At the DFT (PBEsol) level, InBP2 (P-4m2) shows a D(E) averaged from about 0.2 eV below to about 0.2 eV above E_F of 0.023 states/eV per atom, a Voigt–Reuss–Hill shear modulus of 55.71 GPa, a Hill-averaged Young's modulus of 141.1 GPa, an elastic modulus C11 of 177.3 GPa, an elastic modulus C12 of 39.21 GPa and an elastic modulus C13 of 70.28 GPa.